Simulation summary

Q: What does r2SCAN meta-GGA give for V6PtGa in Amm2?
A: The V 3d partial density of states at the Fermi level per eV per V atom is 0.87, the Pt 5d partial density of states at the Fermi level per eV per Pt atom is 0.51, the Ga 4s partial density of states at the Fermi level per eV per Ga atom is 0.025 and the Ga 4p partial density of states at the Fermi level per eV per Ga atom is 0.18.

Q: What does r2SCAN meta-GGA give for CaAuIn6 in P4/mmm?
A: The Ca 3d partial density of states at the Fermi level per eV per Ca atom is 0.19, the Au 5d partial density of states at the Fermi level per eV per Au atom is 0.048, the In 5s partial density of states at the Fermi level per eV per In atom is 0.075 and the In 5p partial density of states at the Fermi level per eV per In atom is 0.24.

Task: estimate the r2SCAN+rVV10 result for BiSn3Te6 in P21/m.
Answer: Bi 6s partial density of states at the Fermi level per eV per Bi atom 0.028, Bi 6p partial density of states at the Fermi level per eV per Bi atom 0.072, Sn 5s partial density of states at the Fermi level per eV per Sn atom 0.17, Sn 5p partial density of states at the Fermi level per eV per Sn atom 0.048, Te 5s partial density of states at the Fermi level per eV per Te atom 0.006 and Te 5p partial density of states at the Fermi level per eV per Te atom 0.26

Q: What does r2SCAN meta-GGA give for YTi2Pt2 in I4/mmm?
A: The Y 4d partial density of states at the Fermi level per eV per Y atom is 1.10, the Ti 3d partial density of states at the Fermi level per eV per Ti atom is 0.75 and the Pt 5d partial density of states at the Fermi level per eV per Pt atom is 0.13.

Task: estimate the r2SCAN meta-GGA result for Tm4B3C4 in P-1.
Answer: Tm 5d partial density of states at the Fermi level per eV per Tm atom 0.20, B 2p partial density of states at the Fermi level per eV per B atom 0.11 and C 2p partial density of states at the Fermi level per eV per C atom 0.13

Q: What does r2SCAN meta-GGA give for Ti5Si2Bi in I4/mcm?
A: The Ti 3d partial density of states at the Fermi level per eV per Ti atom is 1.20, the Si 3p partial density of states at the Fermi level per eV per Si atom is 0.079, the Bi 6s partial density of states at the Fermi level per eV per Bi atom is 0.009 and the Bi 6p partial density of states at the Fermi level per eV per Bi atom is 0.052.

Task: estimate the r2SCAN meta-GGA result for La3RhPd in P-1.
Answer: La 5d partial density of states at the Fermi level per eV per La atom 1.01, La 4f partial density of states at the Fermi level per eV per La atom 0.088, Rh 4d partial density of states at the Fermi level per eV per Rh atom 0.20 and Pd 4d partial density of states at the Fermi level per eV per Pd atom 0.12

Task: estimate the r2SCAN meta-GGA result for YAgGe2 in P21/m.
Answer: Y 4d partial density of states at the Fermi level per eV per Y atom 0.26, Ag 4d partial density of states at the Fermi level per eV per Ag atom 0.041, Ge 4s partial density of states at the Fermi level per eV per Ge atom 0.027 and Ge 4p partial density of states at the Fermi level per eV per Ge atom 0.18

Q: What does r2SCAN meta-GGA give for Zr4Ni3Ir in Pmm2?
A: The Zr 4d partial density of states at the Fermi level per eV per Zr atom is 0.81, the Ni 3d partial density of states at the Fermi level per eV per Ni atom is 0.26 and the Ir 5d partial density of states at the Fermi level per eV per Ir atom is 0.24.

Q: What does r2SCAN meta-GGA give for Sr2Pt4As3 in I-4m2?
A: The Sr 4d partial density of states at the Fermi level per eV per Sr atom is 0.20, the Pt 5d partial density of states at the Fermi level per eV per Pt atom is 0.68, the As 4s partial density of states at the Fermi level per eV per As atom is 0.021 and the As 4p partial density of states at the Fermi level per eV per As atom is 0.42.

Task: estimate the r2SCAN meta-GGA result for Ti2Sn in I4/mmm.
Answer: Ti 3d partial density of states at the Fermi level per eV per Ti atom 0.93, Sn 5s partial density of states at the Fermi level per eV per Sn atom 0.028 and Sn 5p partial density of states at the Fermi level per eV per Sn atom 0.12

Task: estimate the r2SCAN meta-GGA result for MgInSn3 in Ama2.
Answer: In 5s partial density of states at the Fermi level per eV per In atom 0.044, In 5p partial density of states at the Fermi level per eV per In atom 0.32, Sn 5s partial density of states at the Fermi level per eV per Sn atom 0.041 and Sn 5p partial density of states at the Fermi level per eV per Sn atom 0.40